Simulation summary

According to hybrid DFT (HSE06), HfTiNiSi3 [Amm2] has a calculated band gap of 0.00 eV.
According to hybrid DFT (HSE06), Zn₂GaPN₄ [I4̄] ((001) biaxial strain, ε = +1%) has a calculated band gap of 3.78 eV.